trigonal tellurium(0001) surface, 5.9 Å film by HSE06+D3(BJ) → theoretical smallest direct gap 1.454 eV [experiment: bulk Te (P3121): band gap = 0.33 eV (298 K)]
GaAlO3 (space group R3) by PBEsol → elastic constant C44 81.22 GPa
γ-lithium metaaluminate(001) surface, 7.8 Å film by HSE06@PBE → electron affinity 2.17 eV
theta-aluminium oxide (space group #12), neutral point defect V_Al (6-fold site), 30-atom cell, O-rich by MACE-MPA-0 (machine-learned potential) → formation energy 4.66 eV